Computed values

## orthorhombic SnGe₂SiO₈ in Pmmm, orthorhombic, -1% uniaxial deformation along [010]
HSE06@PBE results
calculated band gap: 3.0 eV

## GeSi5N8 in Pm, +0.75% biaxial strain in the (001) plane
GFN1-xTB (tight binding) results
calculated band gap: 3.8 eV

## orthorhombic InB₃N₂P₂ in Imm2, orthorhombic
PBE0@PBE results
calculated band gap: 1.8 eV

## cubic SnTiPbBaO₆ in F4̄3m, cubic, +2.4% uniaxial deformation along [001]
mBJ results
calculated band gap: 3.0 eV

## La2LuAlO6 in R-3
HSE06 results
calculated band gap: 6.4 eV

## monoclinic VTa₃O₁₀ in Pm, monoclinic, at 12 GPa
PBEsol+U results
calculated band gap: 1.4 eV

## BiSbTe3, sheet
SCAN results
calculated band gap: 0.9 eV

## orthorhombic Hf₇Sr in Pmm2, orthorhombic, under biaxial strain of +2.25% in the (001) plane
MS2 results
calculated band gap: 0.0 eV

## orthorhombic ZrHfSr₂O₆ in Amm2, orthorhombic, at 12 GPa
HSE06@PBE results
calculated band gap: 5.5 eV

## orthorhombic VS in Cmcm, orthorhombic, lattice fixed to that of VSe
RPBE results
calculated band gap: 0.7 eV

## monoclinic TiSiC₂ in Pm, monoclinic
HSEsol results
calculated band gap: 2.0 eV

## CrNiAs in P-62m, +2.25% shear strain between [11-20] and [1-100]
r²SCAN results
calculated band gap: 0.0 eV

## B2 TiPt in Pm3̄m, cubic
PBEsol results
calculated band gap: 0.0 eV

## Ti2N2O in Cmc21, -1.5% uniaxial strain along [100]
HSEsol results
calculated band gap: 3.1 eV

## monoclinic Cu₅Ni₂ in C2/m, monoclinic, under biaxial strain of -3% in the (001) plane
PBEsol results
calculated band gap: 0.0 eV

## Sb, 2D slab, +2% in-plane biaxial strain
LDA+SOC results
calculated band gap: 0.2 eV